Formula & Symmetry & Case & Theory & Remark & Result \\
\hline
Rh4NiSi2 & R-3m, no. 166 & - & DFT (LDA) & - & mean density of states in a window of roughly ±0.4 eV centred on E_F 0.855 states/eV per atom \\
Zr4Ag & I4/mmm & Cd substituting for Ag, 1 in 5 & hybrid DFT (HSE06) & - & mean density of states in a window of roughly ±0.4 eV centred on E_F 0.808 states/eV per atom \\
MgCuIn4 & I4/mcm, no. 140 & - & DFT-PBEsol & - & mean density of states in a window of roughly ±0.4 eV centred on E_F 0.322 states/eV per atom \\
Cu5SbAs2Se8 & P1, no. 1 & middle pair & optPBE-vdW & doubtful: it includes the strain energy of another functional's geometry & defect pairing energy (negative when pairing is favourable) -0.574 eV \\
MoGeSi & P4/nmm, no. 129 & neutral Si vacancy defect, 24-atom cell, from the pure elements & DFT-PBEsol & - & E_form 2.80 eV \\
YMnAlS4 & Imma & - & hybrid DFT (HSE06) & not the ground state & calculated max. energy gap near E_F 0.986 eV; calculated HOMO-LUMO gap 0.986 eV; max. atomic spin moment m_s 4.586 μ_B \\
Ta2NbN3 & P63/mmc, no. 194 & Pb-on-Ta substitution, 1 in 16 & DFT-PBEsol & - & substitutional energy 6.54 eV \\
NiAg5Au2In16 & I222, no. 23 & - & DFT (r2SCAN) & - & mass density 8.941 g/cm³; average nearest-neighbor distance 2.858 Å; avg. distance from Ag to its 10 NNs 2.936 Å; avg. distance from Ni to its 10 NNs 2.802 Å \\